compound, symmetry, system, method, result
F8MgSrZn2, "Cmmm, no. 65", "+2.4% biaxial strain in the (001) plane, other dimensions held", DFT-r2SCAN, static relative permittivity 10.6
CuPdS4V2, "P-3m1, no. 164", -, DFT-PBEsol, lowest optical phonon frequency at Γ (imaginary shown as negative) 42.73 cm⁻¹
BaGaSi, P-6m2, -, SG4, "electronic DOS in a window of about ±0.2 eV centered on the Fermi energy 0.497 states/eV per atom; average Fermi velocity 4.673 10⁵ m/s; free-carrier plasma energy averaged over all directions 3.593 eV; ħω_p,ab 4.076 eV; unscreened plasma frequency along c 2.344 eV; product of resistivity and electron mean free path, averaged over directions 20.48 10⁻¹⁶ Ω m²"
F2NaO2, "C2/m, no. 12", -, r2SCAN+rVV10, cell volume per atom 12.1 Å3/atom
CoFeRhSi, "F-43m, no. 216", "+2% uniaxial strain along [001], other dimensions held", DFT-HSE06, theoretical E_g 0.00 eV
AgCuIn2Te4, "I-42m, no. 121", +1% biaxial strain in the (001) plane, DFT-r2SCAN, a-axis lattice constant 6.434 Å; cell length c 12.50 Å; mass per unit volume 5.851 g/cm^3; average distance from each atom to its closest neighbor 2.673 Å; minimum first-shell distance around Cu 2.583 Å; largest Cu–ligand distance in the first coordination shell 2.583 Å
CuMgPd2, "P4/mmm, no. 123", -, DFT-r2SCAN, average Fermi velocity 7.933 10⁵ m/s
MoSe6SnW, "Cm, no. 8", -, rVV10, bulk modulus B_0 35 GPa